r²SCAN+rVV10 on rev-vdW-DF2 geometries predicts that an ordered monolayer of the sulfonic acid C6H6O3S (R-SO3H → RSO3* + H*, R = phenyl, H* on a surface anion) on bare (101) surface of anatase TiO2 (5.17 molecules per square nanometre, with 2 in the computational cell) (remark: not checked against measurements) has an energy of reaction per attached molecule starting from the unfunctionalised substrate and the gas (negative if downhill) of -1.68 eV. r²SCAN+rVV10 on rev-vdW-DF2 geometries predicts that an ordered monolayer of the carboxylic acid C19H38O2 (R-COOH → RCOO* + H*, R = octadecyl, H* on a surface anion) on unmodified WO3(001) in the monoclinic phase (3.69 molecules per square nanometre, with 2 in the computational cell) (remark: not checked against measurements; protons moved, so the layer isn't quite the equation's product) has an energy of reaction per attached molecule starting from the unfunctionalised substrate and the gas (negative if downhill) of -2.85 eV. BEEF-vdW on rev-vdW-DF2 geometries predicts that an ordered monolayer of the sulfonic acid C18H38O3S (R-SO3H → RSO3* + H*, R = octadecyl, H* on a surface anion) on bare monoclinic HfO2(001) (2.53 molecules per nm², 2 per cell) (remark: not checked against measurements; includes a rearrangement of the surface) has an energy of reaction per attached molecule starting from the unfunctionalised substrate and the gas (negative if downhill) of -3.64 eV. optB88-vdW on rev-vdW-DF2 geometries gives an ordered monolayer of the phosphonic acid C4H11O3P (R-PO(OH)2 → RPO3H* + ½ H2, R = butyl) on adsorbate-free TiN(100) (4.48 molecules per square nanometre, with 2 in the computational cell) (remark: not checked against measurements) an energy of reaction per attached molecule starting from the unfunctionalised substrate and the gas (negative if downhill) of -3.64 eV. BEEF-vdW on rev-vdW-DF2 geometries gives an ordered monolayer of the phosphonic acid C12H27O3P (R-PO(OH)2 → RPO3H* + ½ H2, R = dodecyl) on pristine (111) facet of Cu (5.21 molecules per square nanometre, with 2 in the computational cell) (remark: not checked against measurements) an energy of reaction per attached molecule starting from the unfunctionalised substrate and the gas (negative if downhill) of -1.38 eV and a WF of the uncoated surface of 4.99 eV. optB88-vdW on rev-vdW-DF2 geometries gives an ordered monolayer of the thiol C4H10S (R-SH → RS* + H*, R = butyl, H* on a surface anion) on adsorbate-free Cu2O(111) (4.84 molecules per square nanometre, with 3 in the computational cell) (remark: not checked against measurements; a non-stoichiometric surface may be more stable; the molecules pull a cation off the surface, and may etch it) an energy of reaction per attached molecule starting from the unfunctionalised substrate and the gas (negative if downhill) of -2.09 eV. rev-vdW-DF2 predicts that an ordered monolayer of the alkyne C6H10 (Si-H* + R-C≡CH → Si-CH=CHR*, R = butyl) on Si(111):H (1 H per topmost Si) (3.13 molecules per square nanometre, with 2 in the computational cell) (remark: not checked against measurements) has an energy of reaction per attached molecule starting from the unfunctionalised substrate and the gas (negative if downhill) of -2.27 eV and a SAM formation energy per area vs the unfunctionalized surface and gas-phase precursor (favorable when negative) of -7.1 eV/nm². rev-vdW-DF2 gives an ordered monolayer of the amine C8H19N (R-NH2 → RNH2*, R = octyl) on bare Mo(110) (3.58 molecules per nm², 1 per cell) (remark: not checked against measurements) an energy of reaction per attached molecule starting from the unfunctionalised substrate and the gas (negative if downhill) of -1.74 eV, a SAM formation energy per area vs the unfunctionalized surface and gas-phase precursor (favorable when negative) of -6.2 eV/nm² and a WF of the uncoated surface of 4.86 eV. optB88-vdW on rev-vdW-DF2 geometries predicts that an ordered monolayer of the phosphonic acid C4H11O3P (R-PO(OH)2 → RPO3* + H2, R = butyl) on pristine (0001) facet of Ru (3.97 molecules per square nanometre, with 1 in the computational cell) (remark: not checked against measurements) has an energy of reaction per attached molecule starting from the unfunctionalised substrate and the gas (negative if downhill) of -2.42 eV. optB88-vdW on rev-vdW-DF2 geometries gives an ordered monolayer of the aminosilane C10H17NSi (O-H* + R-SiMe2(NMe2) → O-SiMe2R* + HNMe2, R = phenyl) on hydroxylated α-quartz SiO2(0001) (9.7 geminal silanols/nm²) (2.44 molecules per square nanometre, with 2 in the computational cell) (remark: not checked against measurements) an energy of reaction per attached molecule starting from the unfunctionalised substrate and the gas (negative if downhill) of -1.02 eV. optB88-vdW on rev-vdW-DF2 geometries gives an ordered monolayer of the silanetriol C12H28O3Si (O-H* + R-Si(OH)3 → O-Si(OH)2R* + H2O, R = dodecyl) on hydroxylated α-Al2O3(0001), with 15.3 bridging OH per nm² (3.41 molecules per nm², 2 per cell) (remark: not checked against measurements; the silanes aren't cross-linked) an energy of reaction per attached molecule starting from the unfunctionalised substrate and the gas (negative if downhill) of -1.83 eV. rev-vdW-DF2 gives an ordered monolayer of the phosphonic acid C12H27O3P (R-PO(OH)2 → RPO3* + H2, R = dodecyl) on pristine (110) facet of W (4.72 molecules per square nanometre, with 1 in the computational cell) (remark: not checked against measurements) an energy of reaction per attached molecule starting from the unfunctionalised substrate and the gas (negative if downhill) of -4.35 eV, a SAM formation energy per area vs the unfunctionalized surface and gas-phase precursor (favorable when negative) of -20.5 eV/nm² and a WF of the uncoated surface of 5.07 eV. BEEF-vdW on rev-vdW-DF2 geometries gives an ordered monolayer of the thiol C12H23F3S (R-SH → RS* + ½ H2, R = 12,12,12-trifluorododecyl) on pristine (0001) facet of Co (4.76 molecules per square nanometre, with 1 in the computational cell) (remark: not checked against measurements) an energy of reaction per attached molecule starting from the unfunctionalised substrate and the gas (negative if downhill) of -1.99 eV and a WF of the uncoated surface of 5.13 eV.